Calculated properties

* GaLaRh (10-10) (P-62m), 6.1 Å thin film: r²SCAN workfunction 2.60 eV